## amorphous InGaZnO4, Ga atom (neighbours O at 1.81, 1.81 and 1.84 Å; nearest metal Ga at 2.99 Å; 1.78 Å from the defect) at an O vacancy (charge +1; the missing O was bonded to 2 Ga and 1 Zn; nearest metals Ga at 1.7 Å, Ga at 1.8 Å, Zn at 2.0 Å, In at 3.7 Å and Zn at 3.8 Å)
LAK on r2SCAN geometries results
remark: a learned potential made the glass; this form is never the stable one in HSE06
net s spin on the atom (in its PAW sphere): 0.038 electrons
net p spin on the atom (in its PAW sphere): 0.050 electrons
net d spin on the atom (in its PAW sphere): 0.011 electrons